DFT results

Compound	Space group	Case	Method	Effective mass of electrons [m_e]
ordered ZnSe0.875S0.125	#216	carriers: both	HSE06 with spin-orbit coupling where it matters, over all directions	0.15